Simulation summary

GGA-PBEsol predicts that AlAsSnSe (P3m1, No. 156) has a mean electron mass of 0.13 electron masses.
WC gives TiSiO4 (I-4) (remark: doubtful) a mean electron mass of 3.48 electron masses.